SiCl$_2$SiCl$_3$ adspecies on the Si termination of NbSi$_2$(10$\bar{1}$2)
functional: rev-vdW-DF2
shortest bond from adsorbate Si to surface Nb: 2.65 Å
shortest bond from adsorbate Si to surface Si: 2.86 Å
longest Cl-Si bond length within the adsorbate: 2.14 Å
Si-Si bond length within the adsorbate: 2.37 Å